Ba5Nb2O10 (C2221) was studied in r2SCAN, where its mass density equals 5.86 g cm⁻³ and its cohesive energy equals 6.12 eV atom⁻¹.